Computed values

low-density amorphous InGaZnO₄ (4.75 g/cm³), In atom (neighbours O at 2.10, 2.11, 2.15, 2.19 and 2.22 Å; nearest metal Ga at 3.01 Å; 7.28 Å from the defect) at an O vacancy holding one H (charge 0; as H on metal; the missing O was bonded to 1 Ga and 3 Zn; nearest metals Ga at 1.6 Å, Zn at 1.8 Å, Zn at 2.2 Å, Zn at 3.7 Å and Zn at 3.8 Å) by r2SCAN (remark: a learned potential made the glass; this form is never the stable one in HSE06) -> s-orbital spin population in the atom's PAW sphere 0.003 electrons, np↑ − np↓ within the atomic PAW sphere 0.001 electrons, net spin of d character in the atom's projector augmented-wave sphere 0.000 electrons